DFT results

Compound & Method & Remark & Single-path rate of place exchange between adatom and surface atom at 25 °C [s⁻¹] & Single-path rate of place exchange between adatom and surface atom at 100 °C [s⁻¹] & Single-path rate of place exchange between adatom and surface atom at 250 °C [s⁻¹] & Single-path rate of place exchange between adatom and surface atom at 400 °C [s⁻¹] \\
\hline
Ni adatom on Al(110) & transition-state theory on RPBE with r2SCAN+rVV10's prefactor & the same calculation in r2SCAN+rVV10 missed its lab check on barriers; the adatom is metastable, as it's lower once it enters or rearranges the surface; the prefactor is assumed, and may be tenfold off & 49000 & 1.9e+06 & 1.3e+08 & 1.3e+09 \\
single Co adatom on Mo(110) with Zn in a quarter of its top layer & transition-state theory on PBEsol with r2SCAN+rVV10's prefactor & not checked against measurements; the added element's arrangement is assumed; the prefactor is assumed, and may be tenfold off & 0.64 & 210 & 160000 & 6.4e+06 \\